Simulation summary

Crystal, Space group, Functional, Remark, Formation energy [eV/atom], observed
BSbO4, F-43m, r2SCAN, -, -1.51, -
SnZnLi2S3Se, P1, PBEsol, -, -0.88, -
NaRbS, P-6m2, r2SCAN, -, -1.18, -
Zn2GeO4, Imma, PBEsol, -, -1.60, -
SnInAu2Ba, I-4m2, optB86b-vdW, -, -0.59, -
WNbSiC3, P3m1, rev-vdW-DF2, -, 0.21, -
ZrBa2S2Te2, I4/mmm, LDA, doubtful: it includes the strain energy of another functional's geometry, -1.81, -
Mg6Ir2Rh, P-3m1, PET-OMAD-S (machine-learned potential), -, -0.28, -
RuNiZr4, I422, mBEEF, -, -0.39, -
KAg4NBr2, R-3m, OFR2, doubtful: it includes the strain energy of another functional's geometry, -0.12, -
MnCaF6, R-3m, vdW-DF-C09, doubtful: it includes the strain energy of another functional's geometry, -3.14, -
Tl2BaPtO4, I-4m2, AM05, -, -1.08, -
Ru3WSi4, R3, SevenNet-l3i5 (machine-learned potential), -, -0.56, -
In4NPSb2, I-4, r2SCAN, -, -0.13, -
Na3AgBr3I, Cm, PET-OMat-S (machine-learned potential), -, -1.28, -
CuAgSb2, Amm2, HSE06, doubtful: it includes the strain energy of another functional's geometry, 0.11, -
Pt3Ti2Mg, P4/mmm, r2SCAN, -, -0.96, -
Au2Ti, I4/mmm, r2SCAN, -, -0.48, -
SrBe2P2, I4/mmm, TM, -, -0.73, -
HfZrCSb, P-6m2, HSE06, -, -0.90, -
Rb4OBrI, I4mm, SevenNet-0 (machine-learned potential), -, -1.43, -
Zr6ZnMgO2, Fm-3m, r2SCAN, -, -1.14, -
Sn2MgBaTe4, P2/m, HSE06, doubtful: it includes the strain energy of another functional's geometry, -0.78, -
PtSn3S4Se4, P3m1, rVV10, -, -0.41, -
Hf3Ca3Sb2P4, P-1, r2SCAN, -, -1.22, -
Tl2Ga2AlAs5, R3m, PBEsol, -, -0.11, -
TiTe2, Pbcn, PBEsol, -, -0.63, TiTe2 (P-3m1): formation enthalpy -50.9 kcal/mol
BiIn2Se, R-3m, MS-B86bl, -, -0.12, -
BiSbSTe2, Cm, r2SCAN+D3(BJ), -, -0.25, -
GaCu2, P-3m1, PBEsol+D3, -, -0.13, -
tetragonal Heusler Rh2FeSb, -, PBEsol, -, -0.21, -
HfTaCu, P4/nmm, PET-MAD-S 1.6 (machine-learned potential), -, -0.10, -